Computed values

| Formula | Space group | System | Method | Mean separation ⟨d⟩ between aluminum and its 8 closest neighbors [Å] |
|---|---|---|---|---|
| AlTiW₄ | #65 | superlattice with 1/1 periodicity | DFT (PBEsol) | 2.708 |